DFT results

## Sr$_{7}$MgBi$_{4}$I$_{4}$ (No. 7), neutral vacancy on the I sublattice, I-rich
r2SCAN+rVV10 results
formation energy: 3.78 eV

## LaSc2AlN4 (Cmcm)
r2SCAN+rVV10 results
magnetic moment: 0.00 μB per atom

## Nb$_{2}$Mo$_{7}$C$_{6}$O$_{2}$N$_{2}$(0001) surface (No. 164)
r²SCAN results
work function: 7.03 eV

## KNa$_{2}$Te (No. 160)
r2SCAN+rVV10 results
density: 2.31 g/cm³
energy above competing phases: 192 meV/atom
cohesive energy: 2.14 eV/atom
states at Fermi level: 0.21 per eV per atom